## monoclinic CaTiVO5 in C2/c
r2SCAN+U results
electric field gradient (EFG) V_zz at calcium nuclei: 5.02 ×10²¹ V/m²
(V_xx − V_yy)/V_zz at the Ca site: 0.23
magnitude of the Ca quadrupole coupling constant: 4.95 MHz
highest-frequency Ca NQR line: 1.06 MHz
electric field gradient (EFG) V_zz at titanium nuclei: -7.26 ×10²¹ V/m²
(V_xx − V_yy)/V_zz at the Ti site: 0.18

## rhombohedral LaFe2Si in R-3m
DFT-r2SCAN results
electric field gradient (EFG) V_zz at lanthanum nuclei: -15.9 ×10²¹ V/m²
(V_xx − V_yy)/V_zz at the La site: 0.00
magnitude of the La quadrupole coupling constant: 79.4 MHz
highest-frequency La NQR line: 17.0 MHz
electric field gradient (EFG) V_zz at iron nuclei: 5.65 ×10²¹ V/m²
(V_xx − V_yy)/V_zz at the Fe site: 0.00

## monoclinic Zr5Bi2 in C2/c
DFT-r2SCAN results
electric field gradient (EFG) V_zz at bismuth nuclei: -14.9 ×10²¹ V/m²
(V_xx − V_yy)/V_zz at the Bi site: 0.55
magnitude of the Bi quadrupole coupling constant: 152 MHz
highest-frequency Bi NQR line: 24.6 MHz

## trigonal NaLa(SO4)2·H2O in P3_121
DFT-r2SCAN results
electric field gradient (EFG) V_zz at sodium nuclei: -0.72 ×10²¹ V/m²
(V_xx − V_yy)/V_zz at the Na site: 0.13
magnitude of the Na quadrupole coupling constant: 1.80 MHz
highest-frequency Na NQR line: 0.904 MHz
electric field gradient (EFG) V_zz at lanthanum nuclei: 4.82 ×10²¹ V/m²
(V_xx − V_yy)/V_zz at the La site: 0.17

## tetragonal EuPd2P2 in I4/mmm
DFT-r2SCAN results
electric field gradient (EFG) V_zz at europium nuclei: -2.24 ×10²¹ V/m²
(V_xx − V_yy)/V_zz at the Eu site: 0.19
magnitude of the Eu quadrupole coupling constant: 48.8 MHz
highest-frequency Eu NQR line: 14.5 MHz
electric field gradient (EFG) V_zz at phosphorus nuclei: 5.25 ×10²¹ V/m²
(V_xx − V_yy)/V_zz at the P site: 0.01

## Ca2PtSnO6 in P21/c
DFT-r2SCAN results
electric field gradient (EFG) V_zz at calcium nuclei: -2.71 ×10²¹ V/m²
(V_xx − V_yy)/V_zz at the Ca site: 0.27
magnitude of the Ca quadrupole coupling constant: 2.68 MHz
highest-frequency Ca NQR line: 0.569 MHz
electric field gradient (EFG) V_zz at tin nuclei: -2.23 ×10²¹ V/m²
(V_xx − V_yy)/V_zz at the Sn site: 0.18

## rhombohedral Sc2CS in R-3m
DFT-r2SCAN results
electric field gradient (EFG) V_zz at sulfur nuclei: 1.54 ×10²¹ V/m²
(V_xx − V_yy)/V_zz at the S site: 0.00
magnitude of the S quadrupole coupling constant: 2.59 MHz
highest-frequency S NQR line: 1.29 MHz

## Ag2Zn2F7 in Fd-3m
DFT-r2SCAN results
electric field gradient (EFG) V_zz at silver nuclei: 14.6 ×10²¹ V/m²
(V_xx − V_yy)/V_zz at the Ag site: 0.00
electric field gradient (EFG) V_zz at zinc nuclei: 3.14 ×10²¹ V/m²
(V_xx − V_yy)/V_zz at the Zn site: 0.00
magnitude of the Zn quadrupole coupling constant: 9.25 MHz
highest-frequency Zn NQR line: 2.77 MHz